PBEsol+DMFT run on Nb2Ge3 in #139 finished: largest paramagnetic-state d-shell local moment at long times = 0.096 μ_B, largest unscreened (instantaneous) d-shell local moment = 1.730 μ_B, quasiparticle mass enhancement 1/Z = 1.087
PBEsol+DMFT run on Na2Fe2OSe2 in #139 finished: largest paramagnetic-state d-shell local moment at long times = 3.547 μ_B, largest unscreened (instantaneous) d-shell local moment = 3.600 μ_B
PBEsol+DMFT run on NiGeO3 in R3c, on the lattice of NiSnO3 finished: largest paramagnetic-state d-shell local moment at long times = 1.898 μ_B, largest unscreened (instantaneous) d-shell local moment = 1.926 μ_B
PBEsol+DMFT run on NbMo3Se8 in P-6m2 finished: largest paramagnetic-state d-shell local moment at long times = 0.239 μ_B, largest unscreened (instantaneous) d-shell local moment = 1.761 μ_B, quasiparticle mass enhancement 1/Z = 1.145